NiHg [R-3m] by r2SCAN meta-GGA -> mass density 13.50 g/cc, energy above the lowest-energy combination of other phases 350 meV/atom, cohesion energy 2.20 eV atom⁻¹, density of states at the Fermi level 0.57 per eV per atom [observed: NiHg (AuCu (L1_0) type, P4/mmm): density 15.4 g/cm³ (X-ray density, X-ray diffraction)]